Compound	System	Functional	Remark	Reactant complex (RC) electronic energy relative to infinitely separated reactants [kJ mol⁻¹]	Electronic energy of the first transition state (Ge–O bond formation with hydrogen transfer) with respect to the isolated reactants [kJ mol⁻¹]	Electronic energy of INT (adduct) relative to infinitely separated reactants [kJ mol⁻¹]	Electronic energy of the second transition state relative to the separated reactants (2 Ge-O bonds form, Ge-Ge breaks and O-O breaks) [kJ/mol]	Electronic energy change from the isolated reactants to the product complex [kJ mol⁻¹]
the aqueous oxidation of the Ge-Ge bond of GeHF2-GeH3 (a cluster model of germanium) by peracetic acid	3 further explicit waters, etchant at 1 mol/L, multistep oxidation	ωB97M-V/SMD//B3LYP-D4	this method missed its lab check	-33.4	-12.5	-13.4	56.0	-425.3